Computed values

We ran r²SCAN on orthorhombic MgZnO2 (Pmc2₁) doped with Sb at 3.12% of the Zn sites, i.e. 6.6×10²⁰ Sb per cm³ (ordered alloy, periodic array of neutral dopants, at the undoped r2SCAN lattice, site symmetry m) (remark: not checked against measurements; another form is close in energy, and other methods may prefer it) and found that its change in the Fermi level's height above the CBM on including SOC (rigid bands of the undoped host filled with as many electrons) is 0.000 eV.